Crystal & Space group & Theory & Absolute CBM offset between spin channels [eV] & Vertical energy gap from the conduction band edge to the next band up [eV] & Minimum VB1–VB2 splitting over states near the VBM [eV] & Lowest hole effective mass in any crystal direction [m0] & Hole effective mass in the heaviest direction [m0] & Magnitude of the exchange splitting of the valence band edge [eV] \\
\hline
beta-B$_{4}$HgO$_{7}$ & - & a calculation of effective masses (r2SCAN on HSE06's structure, without spin-orbit coupling) & 0.00 & 0.57 & 0.00 & 2.33 & 17.72 & 0.00 \\
HgOTl$_{2}$ & R3m, No. 160 & r2SCAN & 0.00 & 0.78 & 1.13 & 0.17 & 1.01 & 0.00 \\